Simulation summary

formula	symmetry	system	theory	ΔE_Q(Au) [mm/s]	principal EFG component V_zz at the Au site [×10²¹ V/m²]	Au quadrupolar asymmetry parameter η_Q
V4NiAuC2	P-6m2	197Au Mössbauer parameters	DFT (r2SCAN)	-1.80	-17.0	0.00